The reaction Mg-O-H* + Zr(NMe2)4 → Mg-O-Zr(NMe2)3* + HNMe2 (next cycle's ligand exchange; following O-H* + MgCp2 → O-Mg(C5H5)* + CpH and then O-Mg(C5H5)* + H2O → O-Mg(OH)* + CpH; the grafted Mg is bonded to two O and one OH of the surface) on α-cristobalite SiO2(101) with a single-silanol density of 4.9 nm⁻² (1.63 nm² cell) was studied in rev-vdW-DF2//r2SCAN+rVV10 (remark: not checked against measurements; includes a rearrangement of the surface; the starting surface has a lower form), where its E_ads before reaction (negative = bound) equals -1.79 eV.
Within r2SCAN meta-GGA, a Zn atom (bonded to 4 O; 2.87 Å from the defect) at an O vacancy (charge +2; the missing O was bonded to 1 Ga and 2 Zn; nearest metals Zn at 2.1 Å, Ga at 2.1 Å, Zn at 2.9 Å, In at 2.9 Å and Ga at 3.1 Å) in amorphous InGaZnO4 (cooled at 3 K/ps) (remark: not checked against measurements; a learned potential made the glass; includes a lasting rearrangement of the glass; without the cell's charged background, about 0.2 eV higher per unit of positive charge; with the core hole its sign may differ) is found to have an initial-state Zn 1s core-level shift (CLS) from the mean Zn binding energy in the defect-free film of 0.09 eV and a defect-induced initial-state shift in the Zn 1s binding energy of the same atom of -0.15 eV.